With harmonic transition-state theory on r²SCAN+rVV10//rev-vdW-DF2, we obtain for the reaction Ir(cyclo[CCH2CH2CHCHCH2CH2CH])(MeCp)* → Ir(MeCp)* + cyclo[CCH2CH2CHCHCH2CH2CH]* on Ir(111) precovered with 3.7 N per nm² (slab area 1.61 × 10⁻¹⁴ cm² per cell) (remark: the same calculation in rev-vdW-DF2 missed its lab check on clean surfaces' barriers; DFT didn't follow the whole path) a log10 of the backward rate constant in s⁻¹ (300 °C, per site at unit coverages) of -7.4.